Simulation summary

When Y$_{7}$B (Amm2, #38) is calculated with DFT (r2SCAN), the density is 4.41 g/cm³, the energy above competing phases is 17 meV/atom, the cohesive energy is 4.48 eV/atom and the states at Fermi level is 0.75 per eV per atom.

When ThFe$_{3}$Ni$_{2}$ (P6/mmm, #191) is calculated with DFT (r2SCAN), the density is 9.63 g/cm³, the energy above competing phases is 90 meV/atom, the cohesive energy is 4.99 eV/atom and the states at Fermi level is 0.83 per eV per atom.

We ran DFT-PBEsol on MgZrCo$_{4}$ (F-43m, #216) and found that its density is 7.58 g/cm³, its energy above competing phases is -32 meV/atom and its states at Fermi level is 1.09 per eV per atom.

When La$_{3}$Re$_{3}$O$_{11}$ (Pn-3, #201) is calculated with DFT (r2SCAN), the density is 9.04 g/cm³, the energy above competing phases is 43 meV/atom, the cohesive energy is 6.50 eV/atom and the states at Fermi level is 0.09 per eV per atom.